RhIn2 [I4/mcm]
functional: SevenNet-0 (machine-learned potential)
c44: 17.86 GPa
isotropic Poisson ratio (VRH): 0.385
polycrystalline longitudinal sound velocity: 3.837 km/s
aggregate shear-wave velocity VS: 1.658 km/s
Debye temperature (elastic): 202.8 K

Zn2TaTi [P4/mmm]
functional: MACE-MPA-0 (machine-learned potential)
c44: 109.3 GPa
isotropic Poisson ratio (VRH): 0.317
polycrystalline longitudinal sound velocity: 4.864 km/s
aggregate shear-wave velocity VS: 2.516 km/s
Debye temperature (elastic): 333.8 K

VTiSi [P4/nmm]
functional: MACE-MPA-0 (machine-learned potential)
remark: doubtful: the cell is unstable against strain in DFT
c44: 96.22 GPa
isotropic Poisson ratio (VRH): 0.330

AlZn2AuTe4 [I-42m]
functional: PET-OMat-S (machine-learned potential)
c44: 26.44 GPa
isotropic Poisson ratio (VRH): 0.310
polycrystalline longitudinal sound velocity: 3.437 km/s
aggregate shear-wave velocity VS: 1.802 km/s
Debye temperature (elastic): 192.7 K

Au2As [Fm-3m]
functional: r²SCAN
c44: 12.23 GPa
isotropic Poisson ratio (VRH): 0.456
polycrystalline longitudinal sound velocity: 3.034 km/s
aggregate shear-wave velocity VS: 0.862 km/s
Debye temperature (elastic): 107.5 K

NiZnScMg [F-43m]
functional: HISS
c44: 57.06 GPa
isotropic Poisson ratio (VRH): 0.288
polycrystalline longitudinal sound velocity: 5.380 km/s
aggregate shear-wave velocity VS: 2.936 km/s
Debye temperature (elastic): 385.3 K

Cd5Rb [P6/mmm]
functional: PET-MAD-S 1.6 (machine-learned potential)
c44: 16.50 GPa
isotropic Poisson ratio (VRH): 0.304
polycrystalline longitudinal sound velocity: 2.739 km/s
aggregate shear-wave velocity VS: 1.454 km/s
Debye temperature (elastic): 161.3 K

Cu2Mo [P6/mmm]
functional: MACE-MPA-0 (machine-learned potential)
c44: 54.44 GPa
isotropic Poisson ratio (VRH): 0.337
polycrystalline longitudinal sound velocity: 5.754 km/s
aggregate shear-wave velocity VS: 2.852 km/s
Debye temperature (elastic): 405.3 K

InZnPtZr [F-43m]
functional: PBEsol
c44: 67.67 GPa
direction-averaged Drude plasma frequency: 4.888 eV
ρ0λ averaged over transport directions: 13.62 10⁻¹⁶ Ω m²
isotropic Poisson ratio (VRH): 0.381
polycrystalline longitudinal sound velocity: 4.187 km/s
aggregate shear-wave velocity VS: 1.834 km/s

NbTi2Mo [Fm-3m]
functional: rev-vdW-DF2
c44: 2.06 GPa
isotropic Poisson ratio (VRH): 0.475

PtTiSi [P6_3mc]
functional: PET-OMat-S (machine-learned potential)
c44: 66.55 GPa
isotropic Poisson ratio (VRH): 0.334
polycrystalline longitudinal sound velocity: 5.033 km/s
aggregate shear-wave velocity VS: 2.510 km/s
Debye temperature (elastic): 335.5 K

Ir4TiMg3 [P4/mmm]
functional: SevenNet-0 (machine-learned potential)
c44: 71.00 GPa
isotropic Poisson ratio (VRH): 0.369
polycrystalline longitudinal sound velocity: 4.381 km/s
aggregate shear-wave velocity VS: 1.997 km/s
Debye temperature (elastic): 269.6 K